Simulation summary

C7H6ClNO2 [No. 2], external pressure of 1.5 GPa
functional: HSE06+D3
remark: doubtful: two programs disagree under rVV10
direction-averaged hole mass mh (harmonic mean): 3.586 mₑ

Pb5GeO8 [No. 2]
functional: LAK
remark: doubtful
direction-averaged hole mass mh (harmonic mean): 1.738 mₑ

AgC2N3 [No. 63]
functional: DFT (r2SCAN)
remark: doubtful
direction-averaged hole mass mh (harmonic mean): 1.092 mₑ

potassium manganese chloride (KMnCl3) [No. 221], biaxial ε∥ = -2%, (111) plane
functional: hybrid DFT (HSE06)
remark: doubtful
direction-averaged hole mass mh (harmonic mean): 0.990 mₑ